formula; space group; functional; result
F6IrNa2; P42/mnm; r2SCAN; "mean Na Bader volume 8.2 Å3; mean Ir Bader volume 12.3 Å3; mean F Bader volume 16.0 Å3"
LaAs2; Cc; r2SCAN; "mean La Bader volume 22.1 Å3; mean As Bader volume 27.3 Å3"